Computed values

DFT (r2SCAN) predicts that HfTiAu<sub>2</sub> [C2/m, monoclinic] (uniaxial [100] strain of +3.6%, laterally clamped) has a DOS near E<sub>F</sub> (about ±0.2 eV) of 0.497 states/eV per atom, a near-E<sub>F</sub> spin polarization of 15.26 %, a maximum local spin moment of 1.257 μB, a strain energy E<sub>s</sub> of 16.89 meV/atom and a uniaxial stress (tension positive) of 7.931 GPa.
HSE06+D3(BJ) gives ZnSeO<sub>4</sub> [I4<sub>1</sub>/a, tetragonal] ([100] axis strained uniaxially by +0.75%) a threshold energy for strong absorption (10 per micrometer) of 5.464 eV, a spectral reflectance at 589 nm of 9.432 %, a refractive index at a wavelength of 589 nm of 1.887, an extinction coefficient at 589 nm of 0.000, a refractive index at a wavelength of 193 nm of 2.207 and an extinction coefficient at 193 nm of 0.374.